According to PBEsol, O at the asymmetric 35.4° grain boundary (1 -4 1)/(-11 -4 5) (Σ27) in L12 Al3Sc (energetically lowest configuration sampled, 1.88 solute atoms per square nanometre) (remark: not checked against measurements) has a segregation energy averaged over the solute atoms (from the most favourable site in bulk Al₃Sc, negative for binding) of -1.34 eV.